DFT results

DFT (r2SCAN) gives HfCoRuGa (space group F-43m) a L* (CIELAB colour) of 74, a redness (a*) of 5, a b* coordinate in CIELAB colour space of -2 and a C*_ab of 6.